Simulation summary

Ba3ThSe7 [Imm2] by AMSET without the carriers' screening of phonons (r2SCAN's bands fitted to HSE06's, with spin-orbit coupling) → share of polar phonons in the pure crystal's scattering of electrons at 300 K 91 %, ratio of the best axis's peak power factor with electrons at 300 K by AMSET to the worst axis's at that doping 1000, peak power factor with electrons at 300 K by AMSET along the best axis 14.6 μW/(cm K²), conductivity with 10¹⁹ electrons per cm³ at 300 K by AMSET 31 S/cm, mobility with 10¹⁹ electrons per cm³ at 300 K by AMSET 19 cm²/(V s)